compound & symmetry & functional & result \\
\hline
LiAg2PSe4 & I-4 & hybrid DFT (HSE06) & computed least direct gap 2.13 eV; computed band gap with spin-orbit coupling 1.91 eV \\
Sr3GaSb3 & P2_1/c, No. 14 & hybrid DFT (HSE06) & computed least direct gap 0.89 eV; computed band gap with spin-orbit coupling 0.59 eV; computed least direct gap with spin-orbit coupling 0.69 eV \\
low albite (NaAlSi3O8) & - & hybrid DFT (HSE06) & computed least direct gap 6.96 eV; computed band gap with spin-orbit coupling 6.87 eV \\
Rb3P & P6_3/mmc, No. 194 & hybrid DFT (HSE06) & computed least direct gap 0.68 eV; computed band gap with spin-orbit coupling 0.49 eV \\
CH3KO4S & P21/c & hybrid DFT (HSE06) & computed least direct gap 7.76 eV; computed band gap with spin-orbit coupling 7.69 eV \\
MgZnGeO4 & P4_122, No. 91 & hybrid DFT (HSE06) & computed least direct gap 4.83 eV; computed band gap with spin-orbit coupling 4.73 eV \\
BaCa6O(PO4)4 & R-3m, No. 166 & hybrid DFT (HSE06) & computed least direct gap 6.06 eV; computed band gap with spin-orbit coupling 6.05 eV \\
TlPuBr5 & C2/c, No. 15 & hybrid DFT (HSE06) & computed least direct gap 1.71 eV \\
Ga3I2Br & Cmcm, No. 63 & r2SCAN+rVV10 & computed least direct gap 0.93 eV; computed band gap with spin-orbit coupling 0.85 eV \\
Rb2TiIBr5 & I4mm, No. 107 & hybrid DFT (HSE06) & computed least direct gap 2.16 eV; computed band gap with spin-orbit coupling 1.90 eV; computed least direct gap with spin-orbit coupling 1.92 eV \\
Mg6CrN5 & P63/mcm & DFT (r2SCAN) & computed least direct gap 1.00 eV \\
C18H14N2O3S & P-1, No. 2 & hybrid DFT (HSE06) & computed least direct gap 2.91 eV; computed band gap with spin-orbit coupling 2.91 eV \\